At the rev-vdW-DF2 level, C3O2 (Cmce) shows a formation enthalpy of -0.31 eV atom⁻¹.
At the PET-OMAD-S (machine-learned potential) level, MgHg2Pb2Se5 (I-4m2, no. 119) shows a formation enthalpy of -0.42 eV atom⁻¹.
According to MS-PBEl, Sr4SnS5 (I4/m, no. 87) (remark: doubtful: it includes the strain energy of another functional's geometry) has a formation enthalpy of -1.83 eV atom⁻¹.
According to DFT (r2SCAN), ZnBe2S3 (Cc) has a formation enthalpy of -1.13 eV atom⁻¹.
According to PET-OMat-S (machine-learned potential), Fe7Ga (I4/mmm) has a formation enthalpy of -0.05 eV atom⁻¹.
According to DFT (r2SCAN), Ge2SeTe (P4/mmm) has a formation enthalpy of -0.03 eV atom⁻¹.
According to MS2, Ga2F3 (C2/m) (remark: doubtful: it includes the strain energy of another functional's geometry) has a formation enthalpy of -1.88 eV atom⁻¹.
According to DFT (r2SCAN), YCu2O4 (I41/a, no. 88) has a formation enthalpy of -1.94 eV atom⁻¹.
According to SevenNet-l3i5 (machine-learned potential), Sc6Zn6In2Sn (C2/m, no. 12) has a formation enthalpy of -0.45 eV atom⁻¹.
According to PET-OMat-S (machine-learned potential), MgCdTe2 (R3m, no. 160) has a formation enthalpy of -0.67 eV atom⁻¹.
At the r²SCAN+SOC level, CsLuTe2 (P63/mmc, no. 194) shows a formation enthalpy of -1.57 eV atom⁻¹.
According to DFT (PBEsol), TiMoInC (P63mc, no. 186) has a formation enthalpy of -0.49 eV atom⁻¹.